Compound  Space group  System  Theory  Remark  Result
Sr2ZrO4  P42/ncm  -  HSE06 on r2SCAN+rVV10 geometries  -  calculated band gap 4.95 eV
TiO2 in its rutile form  -  (101) film clamped to the lattice of SnO2, space group Pc  G0W0@PBEsol on r2SCAN+rVV10 geometries  not checked against measurements  calculated band gap 3.85 eV
w-Al0.67Sc0.33N:(Ti,C) with Ti substituting 2.08% of cations and C substituting 2.08% of anions  -  relaxed lattice parameters and positions (zero stress), one Al31Sc16TiCN47 SQS, no configurational averaging  HSE06 on r2SCAN+rVV10 geometries  this method missed its lab check  calculated band gap (counting any defect levels) 3.92 eV
polar orthorhombic (Pca21) Hf0.5Zr0.5O2 with Ca on 3.12% of the cation sites and compensating vacancies on 1.56% of the O sites  -  relaxed lattice parameters and positions (zero stress), one Zr16Hf15CaO63 SQS, no configurational averaging  r2SCAN+rVV10  not checked against measurements  calculated band gap (counting any defect levels) 3.96 eV
wurtzite AlN with Sc on 16.7% of the cation sites  -  (0001) film at -3% biaxial strain, one quasi-random Al40Sc8N48 cell  HSE06 on r2SCAN+rVV10 geometries  this method missed its lab check  calculated band gap (counting any defect levels) 5.39 eV
wurtzite Ga0.75Sc0.25N with Lu on 8.33% of the cation sites  -  stress-free, one quasi-random Ga32Sc12Lu4N48 cell, lowest unconstrained path found for polarization reversal in 48 formula units  HSE06 on r2SCAN+rVV10 geometries  -  calculated band gap (at the transition state) 3.20 eV
monoclinic (P21/c) Hf0.5Zr0.5O2 with Zn on 3.12% of the cation sites and compensating vacancies on 1.56% of the O sites  -  clamped to the polar phase's (111) plane at -2% biaxial strain, in its own lowest orientation, one quasi-random Zr16Hf15ZnO63 cell  r²SCAN  not checked against measurements; the monoclinic phase is strongly distorted  calculated band gap (counting any defect levels) 4.30 eV
wurtzite GaN co-doped with Mg (8.33% of cation sites) and Ti (8.33% of cation sites)  -  relaxed lattice parameters and positions (zero stress), one Ga40Mg4Ti4N48 SQS, no configurational averaging  HSE06  this method missed its lab check  calculated band gap (counting any defect levels) 3.08 eV